DFT results

S3 Se1 Si4 (space group P1) / RPA@r²SCAN / energy of mixing from SiSe and SiS in the Cmc21 structure 7.524 meV/atom